{"compound": "Mg5PdZn4", "space_group": "P4/mmm, #123", "method": "r²SCAN", "shortest Mg–Pd bond length [Å]": 2.73, "shortest Mg–Zn bond length [Å]": 2.81}
{"compound": "LaMgPd", "space_group": "Pnma, #62", "method": "r²SCAN", "shortest Mg–Pd bond length [Å]": 2.84, "shortest La–Pd bond length [Å]": 3.05}
{"compound": "BaAc2I8", "space_group": "C2/m, #12", "method": "r²SCAN+rVV10", "shortest Ac–I bond length [Å]": 3.31, "shortest Ba–I bond length [Å]": 3.38}
{"compound": "NpCCl", "space_group": "C2/m, #12", "method": "r²SCAN+rVV10", "first-neighbor distance r(C–C) [Å]": 1.36, "shortest Np–C bond length [Å]": 2.31, "shortest Np–Cl bond length [Å]": 2.83}
{"compound": "MnPdCu14", "space_group": "Amm2", "method": "r²SCAN", "first-neighbor distance r(Cu–Cu) [Å]": 2.51, "shortest Mn–Cu bond length [Å]": 2.55, "shortest Pd–Cu bond length [Å]": 2.55}
{"compound": "Mg4In", "space_group": "I4/m, #87", "method": "r²SCAN", "shortest Mg–In bond length [Å]": 3.14}
{"compound": "Ba3Mg4Au4", "space_group": "Immm, #71", "method": "r²SCAN", "shortest Mg–Au bond length [Å]": 2.84, "shortest Ba–Au bond length [Å]": 3.28}
{"compound": "ScIn", "space_group": "Cmcm", "method": "r²SCAN", "first-neighbor distance r(In–In) [Å]": 2.87, "shortest Sc–In bond length [Å]": 2.88}
{"compound": "K2SiO3", "space_group": "P21/c", "method": "r²SCAN", "shortest Si–O bond length [Å]": 1.59, "shortest K–O bond length [Å]": 2.57}
{"compound": "TlNpMoO6", "space_group": "P-31c, #163", "method": "r²SCAN", "shortest Mo–O bond length [Å]": 1.93, "shortest Np–O bond length [Å]": 2.14, "shortest Tl–O bond length [Å]": 2.84}
{"compound": "K3CeSm3S8", "space_group": "R-3m, #166", "method": "r²SCAN+rVV10", "shortest Ce–S bond length [Å]": 2.74, "shortest Sm–S bond length [Å]": 2.81, "shortest K–S bond length [Å]": 3.19}
{"compound": "BaCdSbH", "space_group": "P4/nmm, #129", "method": "r²SCAN+rVV10", "shortest Ba–H bond length [Å]": 2.66, "shortest Cd–Sb bond length [Å]": 2.94}
{"compound": "CaLa6Y", "space_group": "P4/mmm, #123", "method": "r²SCAN", "first-neighbor distance r(La–La) [Å]": 3.74, "shortest La–Y bond length [Å]": 3.74, "shortest Ca–La bond length [Å]": 3.78}
{"compound": "PrCrB4", "space_group": "Pbam, #55", "method": "r²SCAN", "first-neighbor distance r(B–B) [Å]": 1.72, "shortest Cr–B bond length [Å]": 2.34, "shortest Pr–B bond length [Å]": 2.73}
{"compound": "PS", "space_group": "P21/c, #14", "method": "r²SCAN+rVV10", "shortest P–S bond length [Å]": 2.11}
{"compound": "Sc8P3NSe4", "space_group": "R-3m, #166", "method": "r²SCAN", "shortest Sc–N bond length [Å]": 2.39, "shortest Sc–P bond length [Å]": 2.56, "shortest Sc–Se bond length [Å]": 2.74}